Q: What does GGA-PBE give for a gallium-on-thallium substitution in TlZr₃ (space group Pm3̄n, cubic) (1-in-8 replacement) (remark: doubtful: it includes the strain energy of another functional's geometry)?
A: The energy of substitution is -0.72 eV.

Q: What does PBE+D3(BJ) give for Br substituting for Te in Hf3SSe4Te (space group P3m1) (1 in 4) (remark: doubtful)?
A: The density of states N(E) averaged over approximately E_F ± 0.4 eV is 0.168 states/eV per atom.

Q: What does r2SCAN meta-GGA give for ordered Mg₀.₅Zn₀.₅In₀.₅Al₁.₅O₄ (space group Cm, monoclinic)?
A: The electron effective mass m* is 0.33 m0.

Task: estimate the r2SCAN meta-GGA result for a tungsten-on-niobium substitution in NbP (space group I4₁md, tetragonal) (1-in-18 replacement) (remark: doubtful).
Answer: energy of substitution 1.17 eV

Q: What does GGA-PBE give for a (010) slab of ordered Ge₀.₅SiSn₀.₅C (space group Cm, monoclinic) (6.9-Å-thick slab)?
A: The surface energy σ is 1.20 J/m².

In experiments on the (110) surface of GaSb (F-43m), the electron affinity is 4.06 eV (single crystal, (110) face, photoelectric threshold minus gap).
Q: What does HSE06 hybrid DFT give for a (110) slab of GaSb-I (8.8-Å-thick slab)?
A: The EA is 3.77 eV.

Q: What does GGA-PBEsol give for the (11-20) surface of delafossite CuInO2 (space group R-3m) (9.9 Å film)?
A: The EA is 4.31 eV.

Q: What does MACE-MPA-0+D3(BJ) (machine-learned potential) give for neutral lithium in an interstitial position in ordered Sn₀.₅Ge₀.₂₅Si₀.₂₅O₂ (space group C2, monoclinic) (24-atom host supercell, chemical potentials taken from the elemental phases)?
A: The formation energy E_f is -0.78 eV.

Task: estimate the GGA-PBE result for a (110) slab of ordered KBr₀.₅I₀.₅ (space group P4/mmm, tetragonal) (14.8-Å-thick slab).
Answer: calculated minimum direct band gap 3.292 eV

Q: What does MACE-MPA-0 (machine-learned potential) give for ordered Sc₀.₆In₀.₄N (space group Immm, orthorhombic)?
A: The volume is 12.0 Å3/atom.

Task: estimate the GGA-PBEsol result for a (112̄0) slab of Pb₂S₂SnTe (space group P3m1, trigonal) (8.7-Å-thick slab) (remark: doubtful: it includes the strain energy of another functional's geometry).
Answer: surface energy σ 0.36 J/m²

Q: What does DFT-LDA give for a sheet of NbSSe (space group P63mc) (2 layers)?
A: The density of states N(E) averaged over approximately E_F ± 0.2 eV is 0.908 states/eV per atom.

Task: estimate the r2SCAN meta-GGA result for a neutral gallium-site vacancy (site 2 of 3) in ordered Ga₀.₅Al₀.₅As (space group Cm, monoclinic) (supercell size: 36 atoms).
Answer: average displacement of first-nearest-neighbor atoms away from the defect site -0.114 angstrom and maximum host-atom displacement 0.138 angstrom

Task: estimate the GGA-PBEsol result for Ag₂F₃N₃Nb₂ (space group C2, monoclinic) (remark: doubtful).
Answer: static ε_r 67.9

Q: What does GGA-PBEsol give for Al₂NiRu (space group P4/mmm, tetragonal)?
A: The heat of formation is -0.69 eV/atom.

Q: What does MACE-MPA-0 (machine-learned potential) give for CsAuI2Cl (space group I4/mmm)?
A: The Γ-point frequency of the computational cell's topmost phonon branch is 324.9 cm^-1.

Q: What does GGA-PBE give for the (100) surface of Al3In (space group I4/mmm) (6.3 Å film)?
A: The surface energy σ is 0.64 J/m².

Task: estimate the PBEsol+U result for NiO₈Ta₂Ti (space group Imm2, orthorhombic).
Answer: highest spin moment of any atom 1.763 μB

Task: estimate the GGA-PBE result for Ge₂MoSi₂Ti (space group C2, monoclinic).
Answer: lattice parameter along the a axis 4.811 angstrom, b lattice parameter 8.501 angstrom, lattice constant c 4.962 angstrom, theoretical density 6.445 g/cm3, average nearest-neighbor distance 2.566 angstrom and angle between the a and c axes of the conventional cell 118.8 degrees

Task: estimate the HSE03 result for neutral antisite scandium on the tantalum sublattice in O₄ScTa (space group Cmmm, orthorhombic) (supercell size: 24 atoms).
Answer: calculated largest energy gap near the Fermi level 3.714 eV, calculated energy gap between occupied and unoccupied states 0.075 eV, total spin magnetic moment of the cell 1.998 μB and highest spin moment of any atom 0.355 μB

Q: What does GGA-PBEsol give for a (010) slab of Si₂Sn (space group Imm2, orthorhombic) (slab thickness 12.3 Å, H-passivated)?
A: The EA is 3.91 eV.

Task: estimate the r2SCAN meta-GGA result for FeB-type HfSi.
Answer: density of states N(E) averaged over approximately E_F ± 0.4 eV 0.255 states/eV per atom

Task: estimate the SevenNet-l3i5 (machine-learned potential) result for AsBaFe₂P (space group I4mm, tetragonal) (remark: without LO-TO splitting).
Answer: highest-frequency Γ mode without LO–TO splitting 402 cm^-1

Task: estimate the r2SCAN meta-GGA result for ordered Ge₀.₂₅Si₀.₇₅ (space group P3m1, trigonal).
Answer: lattice parameter along the a axis 3.868 angstrom and lattice constant c 6.394 angstrom

Task: estimate the r²SCAN+rVV10 result for the (001) surface of B20 RuGe (space group P213) (4.8 Å film).
Answer: work function 4.79 eV

Q: What does PET-OMat-S+D3(BJ) (machine-learned potential) give for a sheet of AlB3P4?
A: The mean in-plane stiffness (2D Young's modulus) is 93.72 N/m.

In experiments on PdSi (Pnma), the formation enthalpy is -0.3 eV/atom.
Q: What does PET-OMAD-S (machine-learned potential) give for MnP-type PdSi (space group Pnma)?
A: The heat of formation is -0.63 eV/atom.

Q: What does PET-OMAD-S (machine-learned potential) give for gamma-GeN₄Si₂?
A: The energy of mixing ΔE_mix (reference states: Si₃N₄ and Ge₃N₄, both in space group Fd3̄m) is -51.32 meV per atom.

Q: What does r2SCAN meta-GGA give for a (100) slab of eta2-AlCu (15.9-Å-thick slab)?
A: The work function is 4.05 eV.

Q: What does GGA-PBE give for a (112̄0) slab of ordered Sn₀.₂₅Ge₀.₇₅ (space group R3m, rhombohedral) (slab thickness 8.3 Å, H-passivated)?
A: The IP is 4.46 eV.

Task: estimate the r2SCAN meta-GGA result for a nitrogen-on-oxygen substitution in rutile-type O₂Zr (1-in-16 replacement).
Answer: total spin magnetic moment of the cell 1 μB and highest spin moment of any atom 0.657 μB

Task: estimate the GGA-PBEsol result for Cu₃S₃SeV (space group R3m, rhombohedral).
Answer: electron effective mass m* 1.60 m0